First-principles data

| Crystal | Case | Theory | Remark | Result |
|---|---|---|---|---|
| glassy InGaZnO4 | reaction In-O + H2O → In-OH + H-O of one molecule with one In-O bond, at one 2.13 Å bond picked for a low transition state, with the attacked In bonded to 5 O, and the leaving O to 1 Ga and 2 In at angles of 94° and 120° to the bond, in the product | r2SCAN+rVV10 | a learned potential made the glass; other bonds change too; the attacked bond doesn't fully break | Bader charge of the attacked In 1.93 e; Bader charge of the leaving O -1.29 e; Bader charge of the molecule's O -1.34 e; Bader charge of the transferred H 0.62 e |
| glassy In2O3 | reaction In-O + HF → In-F + H-O of one molecule with one In-O bond, at one 2.18 Å bond picked as typical, with the attacked In bonded to 6 O, and the leaving O to 4 In at angles of 102°, 104° and 128° to the bond, before the molecule comes | r2SCAN+rVV10 | a learned potential made the glass | Bader charge of the attacked In 1.93 e; Bader charge of the leaving O -1.27 e |